- O9SnSr3Ti2 (P-3m1): PBEsol static dielectric constant ε0 127.8
- TaNO (C2/m), -2.4% biaxial strain in the (001) plane: r²SCAN+D3(BJ) static dielectric constant ε0 29.4
- BiCsO2 (C2/c): PBEsol static dielectric constant ε0 12.2
- F6LiRbZr (P312), on the lattice of CsLiZrF6: r²SCAN+D3(BJ)-ATM static dielectric constant ε0 6.8
- BaIn2Se3Te (C2): PBEsol static dielectric constant ε0 12.7
- Mg6PbO8 (Fm-3m): PBEsol+D3(BJ) static dielectric constant ε0 10.6
- ordered Sn0.25Ge0.75Se2 (C2): PBEsol (remark: doubtful) static dielectric constant ε0 12.2
- RbS2Sc (P63/mmc): r2SCAN static dielectric constant ε0 13.0